Simulation summary

Within HSE06, AgIn2SbTe2 (space group I-4m2) (temperature: 100) is found to have a lattice thermal conductivity in its best direction at 100 K by the Boltzmann equation in HSE06 of 14.03 W/(m K), a mean lattice thermal conductivity with one isotope of each element at 100 K by the Boltzmann equation in HSE06 of 12.29 W/(m K), a share of the heat-carrying phonons' scattering that is by four-phonon collisions at 100 K by the Boltzmann equation in HSE06 of 9.9 %, a free path beyond which half of the heat is carried at 100 K by the Boltzmann equation in HSE06 of 377.9 nm, a lattice thermal conductivity along a at 100 K by the Boltzmann equation in HSE06 of 14.03 W/(m K) and a lattice thermal conductivity along b at 100 K by the Boltzmann equation in HSE06 of 14.03 W/(m K).